Within transition-state theory on HSE06-D3(BJ)//r2SCAN+rVV10 with a CCSD(T) cluster correction, the reaction O-SnCl3* + H2O → O-SnCl2(OH)* + HCl (co-reactant's ligand exchange; following O-H* + SnCl4 → O-SnCl3* + HCl; the grafted Sn is bonded to one O of the surface) on α-cristobalite SiO2(101) with 4.9 single silanols per nm² (1.63 nm² cell) (remark: r2SCAN+rVV10 missed its lab check on barriers; the products lie above the transition state) is found to have a log10 of the rate constant of crossing the barrier in s⁻¹ (from the adsorbed state, 400 °C) of 5.4.